Computed values

crystal, space group, system, method, remark, result, expt.
GeN2Zn, #166, -, GGA-PBE, doubtful: it includes the strain energy of another functional's geometry, E_form 0.26 eV per atom, -
B2 AlCo, #221, in the CoFe lattice, WC, -, N(E) within ~0.2 eV of E_F 0.378 states/eV per atom; maximum local spin moment 0.000 μB, -
GeSi, #166, uniaxial strain ε = +1.5% along [0001], r²SCAN, -, hole conductivity effective mass (directional harmonic mean) 0.164 m_e, -
HfO6Pb2Sn, #123, -, HSE06@PBE, -, computed bandgap 3.62 eV, -
Pt3ZnO6, Cmmm, "+1.5% uniaxial strain along [100], other dimensions held", revTPSS, -, computed minimum vertical band gap 0.322 eV, -
MgO2Zn, #166, uniaxial strain ε = -2% along [0001], GGA-PBEsol, -, average transverse strain 0.498 %, -
HgMgSeTe, P4/mmm, -, DFT-LDA, -, elastic constant C13 39.73 GPa; elastic constant C33 97.82 GPa; elastic constant C44 22.46 GPa; Poisson's ratio ν_H in the Hill approximation 0.299; polycrystalline P-wave velocity 3.748 km s⁻¹; transverse acoustic velocity v_T in polycrystalline form 2.006 km s⁻¹, -
zinc-blende AlSb, -, "biaxial ε_∥ = -4.5%, (001) plane", r2SCAN+rVV10, -, computed minimum vertical band gap 2.225 eV, "unstrained AlSb (zincblende, F-43m): smallest direct gap = 2.22 eV (298 K, electroreflectance)"